Calculated properties

Formula  Symmetry  System  Theory  Remark  Work function Φ [eV]
ScSrP  -  thin film exposing the (100) face, thickness ≈ 10 Å, indices referred to the ordered cell, Y substituted for the outermost Sc  EV93  -  2.7
Hf5Rh4Cu  P4/mmm  (110) surface, 9.2 Å film  optB88-vdW  -  4.3
Ni<sub>4</sub>SrP<sub>2</sub>(001) surface  P4<sub>2</sub>/mnm  thickness t = 7.0 Å  r²SCAN+rVV10  -  3.6
InGa3Se4  -  Si substituting for Ga (site 1 of 3) in a sheet, 8.33% Si  r²SCAN  doubtful  4.0
IrRhGe4  I41/amd  (110) surface, 6.2 Å film  PBEsol  -  4.6
ZrCuSn  P63mc  (11-20) surface, 4.4 Å film  r²SCAN+D3(BJ)-ATM  -  4.2
ScYAs(100) surface  P4/nmm  thickness t = 6.1 Å  MS-PBEl  -  3.3
ZnAg<sub>4</sub>Ca<sub>5</sub>(101) surface  P4/mmm  thickness t = 7.2 Å  r²SCAN+rVV10  -  3.2
Ir2Si  Pnma  (100) surface, 5.3 Å film  LDA  -  5.2
Ga<sub>2</sub>BaGe<sub>2</sub>(100) surface  I4/mmm  thickness t = 17.8 Å  r²SCAN+D3(BJ)-ATM  -  3.7
Pd<sub>2</sub>Mg(001) surface  Pnma  thickness t = 16.2 Å  r²SCAN+SOC  -  4.1
Au<sub>3</sub>Hf<sub>2</sub>(101) surface  P4/nmm  thickness t = 10.2 Å  MGGAC  -  3.9